Within HISS, the Ti7Ni6(10-11) surface in R-3m, no. 166 (8.2 Å slab) is found to have an electronic density of states near the Fermi level (within about 0.2 eV) of 0.716 states/eV per atom. PuRu in Pm-3m, no. 221 was studied in PBEsol+SOC (remark: doubtful), where its electronic density of states near the Fermi level (within about 0.2 eV) equals 2.424 states/eV per atom, its maximum spin magnetic moment on a single atom equals 4.208 μB and its maximum absolute site-resolved orbital moment m_orb equals 1.840 μB. CoPt2Ni2Si4 in P3m1 was studied in vdW-DF2, where its electronic density of states near the Fermi level (within about 0.2 eV) equals 0.460 states/eV per atom. Within v2-sregTM, Ir4Pt5 in I4/mmm, no. 139 is found to have an electronic density of states near the Fermi level (within about 0.2 eV) of 1.580 states/eV per atom. the VWAsP(010) surface in Pmn21, no. 31 (17.1 Å slab) was studied in r2SCAN, where its electronic density of states near the Fermi level (within about 0.2 eV) equals 0.533 states/eV per atom. Within PBEsol, a slab model of the (100) surface of RuIr2Co (film thickness ca. 8 Å, Miller indices {110} in the underlying tetragonal lattice, Ni substitution at the outermost Ru positions) (remark: doubtful) is found to have an electronic density of states near the Fermi level (within about 0.2 eV) of 1.445 states/eV per atom, a spin polarisation near the Fermi level of -8.59 % and a maximum spin magnetic moment on a single atom of 1.508 μB. Within PBEsol, the Ba2Zn(101) surface in I4/mcm, no. 140 (13.7 Å slab) is found to have an electronic density of states near the Fermi level (within about 0.2 eV) of 1.289 states/eV per atom. Within PBEsol, the Fe2Pt3(100) surface in Fdd2, no. 43 (6.9 Å slab) is found to have an electronic density of states near the Fermi level (within about 0.2 eV) of 1.005 states/eV per atom, a spin polarisation near the Fermi level of -52.95 % and a maximum spin magnetic moment on a single atom of 3.080 μB. the ZrTa2C(100) surface in Cmmm, no. 65 (9.6 Å slab) was studied in LDA, where its electronic density of states near the Fermi level (within about 0.2 eV) equals 0.780 states/eV per atom. Within r2SCAN, the Ta6W5Ru(001) surface in Immm, no. 71 (13.6 Å slab) is found to have an electronic density of states near the Fermi level (within about 0.2 eV) of 0.651 states/eV per atom. ZrTi3N2 in Amm2 was studied in LDA, where its electronic density of states near the Fermi level (within about 0.2 eV) equals 0.516 states/eV per atom. Within HSE06, Sc5IrIn4 in P4/mmm, no. 123 (remark: doubtful) is found to have an electronic density of states near the Fermi level (within about 0.2 eV) of 0.346 states/eV per atom. the ScZrZn2(110) surface in Fm-3m, no. 225 (9.3 Å slab) was studied in r2SCAN, where its electronic density of states near the Fermi level (within about 0.2 eV) equals 0.865 states/eV per atom. Within vdW-DF, the BaSrMgIn(110) surface in F-43m, no. 216 (11.7 Å slab) is found to have an electronic density of states near the Fermi level (within about 0.2 eV) of 0.709 states/eV per atom. Within r2SCAN, Ta3W3Mo in R3m, no. 160 is found to have an electronic density of states near the Fermi level (within about 0.2 eV) of 0.612 states/eV per atom. A slab model of the (110) surface of Pd2AgGa (~8 Å thick) was studied in r2SCAN, where its electronic density of states near the Fermi level (within about 0.2 eV) equals 0.298 states/eV per atom. Within HSEsol, the Zr5AlPb2(101) surface in I4/mcm, no. 140 (9.9 Å slab) is found to have an electronic density of states near the Fermi level (within about 0.2 eV) of 0.747 states/eV per atom. Within vdW-DF-cx, CoCuAl in P21/m, no. 11 is found to have an electronic density of states near the Fermi level (within about 0.2 eV) of 0.857 states/eV per atom, a spin polarisation near the Fermi level of -58.00 % and a maximum spin magnetic moment on a single atom of 1.352 μB. the RhCoCuAl3(010) surface in Amm2, no. 38 (10.4 Å slab) was studied in MS-B86bl, where its electronic density of states near the Fermi level (within about 0.2 eV) equals 0.507 states/eV per atom. TiTaCo2 in P4/mmm, no. 123 was studied in MS0, where its electronic density of states near the Fermi level (within about 0.2 eV) equals 0.512 states/eV per atom and its average Fermi velocity equals 3.395 10⁵ m/s. Within LDA, a slab model of the (001) surface of CrP4 (chromium tetraphosphide) (~11 Å thick) is found to have an electronic density of states near the Fermi level (within about 0.2 eV) of 0.405 states/eV per atom, a spin polarisation near the Fermi level of 16.58 % and a maximum spin magnetic moment on a single atom of 0.953 μB. Within r2SCAN, the Ti2Ni2Zn3(0001) surface in R-3m, no. 166 (12.4 Å slab) is found to have an electronic density of states near the Fermi level (within about 0.2 eV) of 0.623 states/eV per atom. the Sc6Sn2N(111) surface in Fm-3m, no. 225 (15.4 Å slab) was studied in r2SCAN+D3(BJ)-ATM, where its electronic density of states near the Fermi level (within about 0.2 eV) equals 1.159 states/eV per atom. Within HSE06, TiCo2Al in Imm2, no. 44 is found to have an electronic density of states near the Fermi level (within about 0.2 eV) of 0.405 states/eV per atom and an average Fermi velocity of 4.229 10⁵ m/s.